Calculated properties

Calculations on an O atom (bonded to 1 In and 2 Ga; 2.62 Å from the defect) at an O vacancy holding two H (charge 0; as two H on metals; the missing O was bonded to 2 In, 1 Ga and 1 Zn; nearest metals In at 2.1 Å, Zn at 2.2 Å, Ga at 2.3 Å, In at 2.6 Å and Zn at 3.0 Å) in amorphous InGaZnO4 with HSE06 on r2SCAN geometries (remark: such values missed their lab check; a learned potential made the glass) yield a ¹⁷O quadrupole coupling constant (C_Q) of 6.62 MHz.